First-principles data

[r²SCAN on HSE06 geometries] corundum (Al2O3), Fe_i, charge -1, spin 1/2, about C1 symmetry, nucleus: Al with 4 O at 1.78 to 2.20 Å and 1 Fe at 2.14 Å, 2.14 Å from the atom with the most spin (remark: this charge is never the stable one; the isotropic part lacks core polarization): a_iso(²⁷Al) = -239 MHz, ²⁷Al anisotropic hyperfine constant b (A∥ = a + 2b) = -5.50 MHz